Computed values

When aqueous [PtCl5(H2O)]⁻ (octahedral, singlet) is calculated with B3LYP-D4/C-PCM with no outer waters, the bond distance d(O–H) for the H with the most positive atomic charge is 0.977 Å, the zero-point vibrational energy (ZPVE) is 83.6 kJ/mol and the CN of Pt is 6. We ran DFT-r2SCAN on the 16 non-hydroxyl O atoms (those within 4 Å of the defect) at an O vacancy holding two H (charge +2; as one H on metal and a hydroxyl; the missing O was bonded to 1 In, 1 Ga and 1 Zn; nearest metals Ga at 1.8 Å, In at 2.1 Å, Zn at 2.6 Å, Ga at 3.1 Å and Zn at 3.8 Å) in low-density a-InGaZnO4 (ρ = 4.75 g/cm³) (remark: not checked against measurements; a learned potential made the glass; without the cell's charged background, about 0.2 eV higher per unit of positive charge) and found that its mean O 1s binding energy shift in the initial-state approximation, relative to the same atoms without the defect is 0.21 eV. We ran LAK on r2SCAN geometries on 3C-SiC:Ga (F-43m, 1.56% of Si sites, [Ga] = 7.6×10²⁰ cm⁻³) (periodic dopants in the neutral charge state, lattice vectors of the r2SCAN-relaxed undoped host, spin-orbit effects omitted) (remark: not checked against measurements) and found that its shift of the lowest VBM sublevel (doped − undoped) is -0.289 eV, its Bloch spectral weight of the lowest level of the split VBM is 20 %, its doping-induced shift of the second-lowest sublevel of the split valence band edge is 0.118 eV and its spectral weight (SW) of the second lowest of the levels split from the top of the valence band is 79 %. When Mo–CH2CHCHCH bond cleavage in adsorbed Mo(CH2CHCHCH), giving Mo* + CH2CHCHCH*, on Mo(110) is calculated with harmonic transition-state theory on RPBE//rev-vdW-DF2, the log10(k1/s⁻¹), forward step, T = 200 °C is 6.5, the log10(k1/s⁻¹), forward step, T = 300 °C is 7.6, the log10(k1/s⁻¹), forward step, T = 400 °C is 8.3 and the log10 of the reverse rate constant in s⁻¹ at 300 °C, per site at unit coverages is 6.5. When the reaction Ni(CH3N(CH2)CH2CH(CH3)O)(dmap)* → Ni(dmap)* + CH3N(CH2)CH2CH(CH3)O* on Ni-terminated δ-Ni2Si(100) (axes b < a < c) (dmap: 1-dimethylamino-2-propoxide) is calculated with r2SCAN+rVV10//rev-vdW-DF2 (remark: this method puts whole depositions too far uphill), the energy change of the surface reaction, each species adsorbed on its own is -0.76 eV. We ran DFT-HSE06 on As(Mo) in rhombohedral MoS2 and found that its nearest-neighbor As-S distance (charge state 0) is 2.41 Å, its As displacement from the ideal lattice site, charge state 0 is 0.04 Å, its nearest-neighbor As-S distance (charge state -1) is 2.41 Å, its As displacement from the ideal lattice site, charge state -1 is 0.04 Å, its nearest-neighbor As-S distance (charge state -2) is 2.44 Å and its As displacement from the ideal lattice site, charge state -2 is 0.05 Å. We ran LC-ωPBE-D3(BJ)/SMD//B3LYP-D4 on the reaction of H2SO4 with Si(OH)2F–OSiH3 (model compound for SiO2) that cleaves the Si–O linkage in aqueous solution (associative reaction path, 1 M etchant as a preformed complex, 3 added explicit waters) (remark: this method missed its lab check) and found that its relative Gibbs energy of the pre-reactive complex (25 °C, separated reactants as zero) is 24.3 kJ/mol, its Gibbs free energy change at 25 °C from the separated reactants to transition state 1 (Si-O bond-forming step) is 46.8 kJ/mol, its ΔG of the first intermediate (adduct) vs. separated reactants at 25 °C is 41.7 kJ/mol, its ΔG(separated reactants → TS2) at 25 °C (H transfer) is 66.2 kJ/mol, its relative Gibbs energy of the adduct INT2 (25 °C, separated reactants as zero) is 67.9 kJ/mol and its G(TS3, Si-O breaking) − ΣG(isolated reactants) at 25 °C is 71.7 kJ/mol. When the SiH2Br2 adsorbate on the Si termination of hexagonal MoSi2(10-11) is calculated with rev-vdW-DF2 (remark: this method missed its lab check on binding energies), the ΔG of adsorption at 200 °C and a pressure of 10 Pa, harmonic adsorbate model is 0.75 eV, the ΔG of adsorption at 300 °C and a pressure of 10 Pa, harmonic adsorbate model is 0.99 eV and the ΔG of adsorption at 400 °C and a pressure of 10 Pa, harmonic adsorbate model is 1.23 eV. When the gas-phase abstraction BCl3 + SiCl3 → BCl2 + SiCl4 is calculated with CCSD(T)//ωB97X-D3(BJ), the molar reaction enthalpy ΔrH at T = 298 K is 35.1 kJ/mol. When an O vacancy near the interface of amorphous Al2O3 on amorphous In3GaZn2O8 (5.1 Å into the amorphous Al2O3 from interface 2, total charge 0, reaction: the O vacancy + H2 → 2 H on its cations) is calculated with DFT-r2SCAN (remark: one path at one site in one model; not checked against measurements), the forward activation energy is 0.90 eV, the reverse barrier is 1.60 eV and the EFS − EIS is -0.69 eV. We ran transition-state theory with Eckart tunneling on ωB97M-V//ωB97X-D3(BJ) on the exchange reaction Al(CH3)3(g) + Si2H6(g) → AlH(CH3)2(g) + CH3SiH2SiH3(g) (remark: not checked against measurements) and found that its log₁₀ of the rate coefficient in cm³ molecule⁻¹ s⁻¹ at 100 °C in the high-pressure limit is -27.7, its log₁₀ of the rate coefficient in cm³ molecule⁻¹ s⁻¹ at 200 °C in the high-pressure limit is -24.9, its log₁₀ of the rate coefficient in cm³ molecule⁻¹ s⁻¹ at 300 °C in the high-pressure limit is -23.1 and its log₁₀ of the rate coefficient in cm³ molecule⁻¹ s⁻¹ at 400 °C in the high-pressure limit is -21.8. We ran r2SCAN+rVV10 on H(i) in monoclinic As2Se3 (P21/c) and found that its nearest-neighbor H-Se distance (charge state +1) is 1.52 Å and its nearest-neighbor H-As distance (charge state -1) is 1.56 Å.